First-principles data

HoCr6Ge6 in Amm2
functional: DFT (r2SCAN)
u_rms(Ho) along a at 298 K: 0.070 Å
RMS atomic displacement (Ho, b axis, 298 K): 0.079 Å
root-mean-square displacement of holmium along the c axis at 298 K: 0.069 Å
u_rms(Cr) along a at 298 K: 0.069 Å
RMS atomic displacement (Cr, b axis, 298 K): 0.072 Å
root-mean-square displacement of chromium along the c axis at 298 K: 0.075 Å

LuY₁₅O₂₄ in C2, no. 5
functional: DFT (r2SCAN)
u_rms(Lu) along a at 298 K: 0.060 Å
RMS atomic displacement (Lu, b axis, 298 K): 0.061 Å
root-mean-square displacement of lutetium along the c axis at 298 K: 0.061 Å
u_rms(Y) along a at 298 K: 0.063 Å
RMS atomic displacement (Y, b axis, 298 K): 0.063 Å
root-mean-square displacement of yttrium along the c axis at 298 K: 0.063 Å